Calculated properties

amorphous In2O3, O atom (bonded to 4 In; 3.26 Å from the defect) at interstitial H (charge -1; as a hydroxyl; nearest metals In at 2.7 Å, In at 2.8 Å, In at 2.9 Å, In at 3.2 Å and In at 3.7 Å)
functional: DFT (r2SCAN)
remark: such values missed their lab check; a learned potential made the glass; metals trap two of the electrons, and in HSE06 such forms are almost never as stable as charge +1
quadrupole coupling C_Q of ¹⁷O: -3.89 MHz
field-gradient asymmetry η: 0.23

aqueous-phase scission of the gallium–nitrogen bond in Ga(OH)2(H2O)-NHGa(OH)2(H2O) (a molecular model for GaN) by the HF2⁻ ion, 3 further explicit waters, etchant at 1 mol/L, a path on which the metal first binds the new group
functional: ωB97M-V/SMD//B3LYP-D4
remark: this method missed its lab check; the metal has fewer neighbors than in many solids, so may react far more easily than its film; the metal may hold too few waters; ωB97M-V's barriers on metals are below measured ones; forms with a further bridge, which can be much lower, were left out
Gibbs energy barrier at 25 °C (largest rise from the reactants or any minimum reached first): 56.9 kJ/mol
log10 of the Eyring rate per bond in s⁻¹ (25 °C, 1 mol/L of etchant): 2.8

cubic Rh [Fm-3m, #225], (111) cleavage through a layer of substitutional Sc on Rh sites, 4.0 Sc per nm² or 1 per 4 primitive cells of the plane, neutral cell, cut between atomic planes 2.19 Å apart
functional: r²SCAN+rVV10 on r²SCAN geometries
remark: not checked against measurements; r2SCAN probably overstates the clean faces' magnetism
relaxed work of separation (both faces together): 5.11 J/m²

hexagonal La2O3 with a bare (0001) surface, N atom (bonded to 2 C and Hf, and to La of the surface; one of 3 alike) of intact adsorbed HfCp(NMe2)3, coverage 0.83 per nm²
functional: r²SCAN on r²SCAN+rVV10 geometries
Bader charge of N (ground state): -1.27 e

orthorhombic TiSi2 [Cmcm, #63], vanadium interstitial defect
functional: PBEsol on r²SCAN geometries
remark: not checked against measurements
solution energy (against bulk V): 2.86 eV

clean Cu2O(111) slab, C atom (in C8H21N2Si; bonded to N and 3 C; one of 2 alike) of reacted SiH2(NHtBu)2 (split into C8H21N2Si (on Cu and O) and OH (with O from the slab, with no bond to the surface)), coverage 0.81 per nm²
functional: r²SCAN ΔSCF on r²SCAN+rVV10 geometries
remark: not checked against measurements; another termination may be more stable; the surface is metastable, as it has a lower form; includes a rearrangement of the slab; other products may be lower
core-level C 1s binding-energy shift (relative to C bonded to N and 3 C in gaseous SiH2(NHtBu)2): 0.20 eV
initial-state part of the C 1s shift (relative to C bonded to N and 3 C in gaseous SiH2(NHtBu)2): 1.59 eV
final-state (screening) part of the C 1s shift (relative to C bonded to N and 3 C in gaseous SiH2(NHtBu)2): -1.39 eV

C-type Y2O3, aluminum–hydrogen defect pair (Al_Y–H_i), charge 0, spin 1/2, on the Y site with 6 O at a mean 2.28 Å, about C1 symmetry, nucleus: O with 1 H at 1.90 Å and 3 Y at 2.19 to 2.21 Å, 1.9 Å from the atom with the most spin
functional: r²SCAN on HSE06 geometries
remark: this charge is never the stable one
quadrupole coupling eQVzz/h of ¹⁷O: -3.93 MHz
net spin on the atom (in its Voronoi cell): 0.258 electrons

surface reaction CH3OH_ads → CH2OH_ads + H_ads on Mo(110) with 8.9 × 10¹⁴ cm⁻² of preadsorbed Cl, 1.12 nm² cell
functional: harmonic transition-state theory on RPBE//rev-vdW-DF2
remark: the layer rearranges into a higher form than its reference, and a lower one may exist
log10 of the backward rate constant in s⁻¹ (300 °C, per site at unit coverages): 11.9
log10 of the reaction probability per collision from the gas (300 °C, if the layer doesn't block it): -24.7

amorphous InGaZnO4, reaction In-O + HBr → In-Br + H-O of one molecule with one In-O bond, lowest found in a search over such bonds
functional: r²SCAN+rVV10
remark: this method missed its lab check on reaction energies; a learned potential made the glass; the search is unsure in glasses with a metal; includes a lasting rearrangement of the glass
reaction energy (from the free gas and the empty glass, negative if favourable): -0.39 eV

Mg atom dissolved interstitially in amorphous Ru46W28N26, relaxed from the largest voids, mean over sites
functional: DFT (r2SCAN)
remark: a learned potential made the glass
Bader charge of Mg (at rest): 1.66 e
Bader volume of Mg (at rest): 4.9 Å³
magnetic moment of Mg (at rest): 0 μB
distance from Mg to its nearest atom (at rest): 2.06 Å

amorphous In-Ga-Zn oxide (In:Ga:Zn = 1:4:1), Ga atom (bonded to 5 O; to 4 O without the defect; 2.70 Å from the defect) at interstitial H (charge -1; as a hydroxyl; nearest metals Zn at 2.4 Å, Ga at 2.4 Å, Ga at 2.4 Å, Ga at 2.5 Å and Ga at 2.7 Å)
functional: LAK on r²SCAN geometries
remark: such values missed their lab check; a learned potential made the glass; metals trap two of the electrons, and in HSE06 such forms are almost never as stable as charge +1; includes a lasting rearrangement of the glass
quadrupole coupling C_Q of ⁷¹Ga: -9.5 MHz

(101) α-cristobalite SiO2 bearing 4.9 NH2 groups per nm², etch step (*O)3SiF + HCl(g) → (*O)2SiClF + *OH (HCl breaking the Si-O back bond), 1.63 nm² cell
functional: transition-state theory on HSE06-D3(BJ)//r²SCAN+rVV10
remark: r2SCAN+rVV10 missed its lab check on barriers; the surface is metastable, as it has a lower form
log10 of the rate of crossing the barrier in s⁻¹ (from the gas at 1 Torr, per free site, 250 °C): -9.4
log10 of the rate of crossing the barrier in s⁻¹ (from the gas at 1 Torr, per free site, 600 °C): -4.7

amorphous indium gallium zinc oxide with an atomic ratio of In:Ga:Zn = 4:1:1, O atom (bonded to 3 In; 2.85 Å from the defect) at an O vacancy holding one H (charge -1; as H on metal; the missing O was bonded to 4 In; nearest metals In at 1.6 Å, In at 2.0 Å, In at 2.3 Å, In at 2.7 Å and In at 3.8 Å)
functional: DFT (r2SCAN)
remark: not checked against measurements; a learned potential made the glass; it may ionize in a larger cell; metals trap two of the electrons, and in HSE06 such forms are almost never as stable as charge +1; without the cell's charged background, about 0.2 eV higher per unit of positive charge; with the core hole its sign may differ
initial-state O 1s binding-energy shift (relative to its element's mean in the defect-free film): 0.02 eV
initial-state O 1s binding-energy shift (relative to the same atom without the defect): 0.30 eV

HCl attack on a SnF3-OSn(OH)3 cluster representing SnO2 with Sn–O bond rupture in aqueous medium, 3 further explicit waters, etchant at 1 mol/L, its parts already together, a path on which the metal first binds the new group
functional: LC-ωPBE-D3(BJ)/SMD//B3LYP-D4
remark: this method missed its lab check; includes the metal's uptake of water; the metal may hold too few waters; forms with a further bridge, which can be much lower, were left out
Gibbs energy of the reactant complex relative to the separated reactants (25 °C): -140.2 kJ/mol
Gibbs energy of the first transition state relative to the separated reactants (Sn-Cl forms, 25 °C): -101.7 kJ/mol
Gibbs energy of the intermediate relative to the separated reactants (with the bond whole and a new group other than water on the metal, 25 °C): -198.1 kJ/mol
Gibbs energy of the second transition state relative to the separated reactants (Sn-O breaks, 25 °C): -129.5 kJ/mol
Gibbs energy of the product complex relative to the separated reactants (25 °C): -161.8 kJ/mol

Ni_ads on free-standing monolayer puckered GeSe
functional: dielectric-dependent range-separated hybrid r²SCAN
remark: an unsure charge correction; such values missed their lab check
transition level above valence band (-1/-2): 1.97 eV
transition level below conduction band (-1/-2): 0.68 eV
transition level relative to the vacuum level (-1/-2): -3.54 eV

adsorbed Ru(acac)2(CO)2 → adsorbed Ru(acac)(CO)2 + adsorbed acac on Ru(0001) pre-covered by H at 5.0 nm⁻², 1.59 nm² cell, acac: acetylacetonate
functional: harmonic transition-state theory on RPBE//rev-vdW-DF2
remark: the search may have missed a lower arrangement of the layer; DFT didn't follow the whole path; may be too fast, as any rise to the separated fragments isn't counted
log10 of the reaction probability per collision from the gas (300 °C, if the layer doesn't block it): -21.0

trigonal W2C [P-31m, #162], zinc interstitial defect (Zn_i)
functional: DFT (r2SCAN)
remark: not checked against measurements
solution energy (against bulk Zn): 4.24 eV

amorphous oxide of Ga and Zn in the atomic ratio 1:1, Ga atom (with a share of the trapped electrons; neighbours O at 1.89, 1.92 and 1.96 Å; nearest metal Ga at 2.63 Å; 1.49 Å from the defect) at an O vacancy (charge 0; the missing O was bonded to 2 Ga and 1 Zn; nearest metals Ga at 1.5 Å, Ga at 1.6 Å, Zn at 2.3 Å, Zn at 3.3 Å and Ga at 3.6 Å)
functional: HSE06 ΔSCF on r²SCAN geometries
remark: not checked against measurements; a learned potential made the glass
core-level Ga 2p binding-energy shift (relative to its element's mean in the defect-free film): -0.05 eV

a-Sn-Zn-O (Sn:Zn = 1:2) containing an H_i defect, 154-atom sample no. 3, Fermi level at the conduction band minimum, against ½H2
functional: DFT (r2SCAN)
remark: a learned potential made the glass; not checked against measurements; includes a lasting rearrangement of the glass
formation energy at the most stable site (charge -1, as a hydroxyl beside two trapped electrons): -0.08 eV

amorphous indium gallium zinc oxide with an atomic ratio of In:Ga:Zn = 2:3:1, O atom (bonded to 3 In and 1 Zn; 3.98 Å from the defect) at interstitial H (charge +1; as a hydroxyl; nearest metals Ga at 2.4 Å, In at 2.5 Å, Ga at 2.5 Å, Ga at 2.8 Å and Ga at 3.0 Å)
functional: LAK on r²SCAN geometries
remark: such values missed their lab check; a learned potential made the glass; includes a lasting rearrangement of the glass
quadrupole coupling C_Q of ¹⁷O: 2.71 MHz

chlorinated α-Al2O3(0001), with 5.1 terminal Cl and 5.1 bridging OH per nm², reaction O-H* + WF6 → O-WF5* + HF (first ligand exchange), 1.37 nm² cell
functional: rev-vdW-DF2//r²SCAN+rVV10
remark: r2SCAN+rVV10 missed its lab check on barriers; a higher saddle may lie on the way; a lower path may exist; other bonds change too
activation barrier (from an intermediate): 2.92 eV
transition-state energy (relative to the separated reactants): 2.49 eV
reverse barrier (from an intermediate): 2.43 eV
overall barrier (largest rise from any state to a later one, desorption included): 2.92 eV

three-Si-backbonded C dangling bond plus NH2 near the interface between SiO2 and the polar faces of 4H-SiC, 1.0 Å into the 4H-SiC from interface 2, the C face, (000-1), of 4H-SiC against SiO2
functional: DFT (r2SCAN)
remark: one site in one model; the site was built around H, so may be tight; a lower structure may be missing; its depth differs with its charge; not checked against measurements
binding energy (positive if bound) relative to a free NH2 radical (charge 0 before and after): 2.31 eV
binding energy (positive if bound) relative to a free NH2 radical (Fermi level at the VBM of 4H-SiC): 2.60 eV
binding energy (positive if bound) relative to a free NH2 radical (Fermi level at mid-gap of 4H-SiC): 2.31 eV
binding energy (positive if bound) relative to a free NH2 radical (Fermi level at the CBM of 4H-SiC): 1.08 eV

bare Ir(111), band of the antisymmetric Ga-C stretch of CH3 bonded to Ga (one mode per cell) at the reacting site after the step GaMe3 → GaMe2* + Me*, 1.0 nm² cell
functional: r²SCAN+rVV10
remark: such values missed their lab check in r2SCAN+rVV10; the product may have lower forms
harmonic wavenumber: 535 cm-1
harmonic wavenumber with D in place of H: 493 cm-1

In transport along the coincidence interface of Ru(0001) with TiN(111), Ti-terminated, matched at 16:13 surface cells, rotated by 13.9°, TiN strained by 0.3% and 0.3%
functional: RPBE
remark: the same calculation in r2SCAN missed its lab check; an idealized interface
migration barrier of the pair of substitutional In and a vacancy on Ru sites (along [2-1-10]): 2.30 eV
migration barrier of the pair of substitutional In and a vacancy on Ru sites (along [01-10]): 2.30 eV